With r2SCAN, we obtain for a neutral vacancy on the C sublattice (site 8 of 8) in Ta₃Si₅C₈ (space group Pm, monoclinic) (32-atom host supercell) an average outward relaxation of the first-neighbor shell around the defect of -0.139 Å and a maximum host-atom displacement of 0.272 Å.
Calculations on a Sc substitutional on Ta (site 1 of 2) in Ta₃Mo₁₃ (space group Amm2, orthorhombic) (1 out of 6) with MACE-MPA-0 (machine-learned potential) yield a substitution energy E_sub of 0.82 eV.
Calculations on Sr₂IrN₂ (space group I4/mmm, tetragonal) with r2SCAN yield an a-axis length of 3.904 Å and a unit-cell parameter c of 12.51 Å.
With PET-OMat-S (machine-learned potential), we obtain for the (110) surface of B2 PtAl (space group Pm-3m) (4.3 Å film) a surface energy of 1.07 J m⁻².
Calculations on a 2D sheet of ZrSSe (space group P2/m, monoclinic) (4 layers thick) with rVV10 yield an ionization potential (IP) of 5.98 eV.
Calculations on a Sn substitutional on B in cubic boron monoarsenide (space group F4̄3m, cubic) (1 out of 27) with r2SCAN yield an a-axis length of 4.840 Å, a ⟨d⟩ from the doped site to its 4 NNs of 2.427 Å and a relative change in volume per atom of 3.381 %.
Calculations on a KCO₂H(100) slab (space group Cmcm, orthorhombic) (film 5.8 angstroms in thickness) with HLE17 yield an electron affinity (EA) of 3.17 eV.
With r2SCAN+D3(BJ), we obtain for Hf₂S₂SeTe (space group Pm, monoclinic) a volume per atom of 25.4 Å3/atom.
With LDA, we obtain for a niobium(III) nitride(110) slab (space group I4₁md, tetragonal) (film 6.1 angstroms in thickness) an ionization potential (IP) of 3.28 eV.
Calculations on the (100) surface of K4OBr2 (space group I4/mmm) (12.8 Å film) with r2SCAN+D4 yield an electron affinity (EA) of 1.23 eV.
With HSE06, we obtain for the (100) surface of TaCo4Al3 (space group I4/mmm) (6.1 Å film) a mean density of states in a window of roughly ±0.2 eV centred on EF of 0.291 states/eV per atom, a spin polarization near the Fermi level of 18.93 % and a maximum spin magnetic moment on a single atom of 1.512 μ_B.
Calculations on an YWO₄(010) slab (space group C2/c, monoclinic) (film 10.9 angstroms in thickness) with r2SCAN yield a mean density of states in a window of roughly ±0.2 eV centred on EF of 0.481 states/eV per atom.